MP2 (PySCF) predicts that H3SiH2Si-GeH3 bond activation by insertion of InI has an energy of the insertion transition state relative to the free reactants of 164.45 kJ/mol, a ΔE_r of 2.43 kJ/mol and a singlet-triplet energy difference of the attacking reactant of 302.70 kJ/mol.
OrbMol (a learned potential, on PBE0 structures) predicts that H3Ge-OH bond activation by insertion of SiHCl has an energy of the insertion transition state relative to the free reactants of -53.96 kJ/mol and a ΔE_r of -263.63 kJ/mol.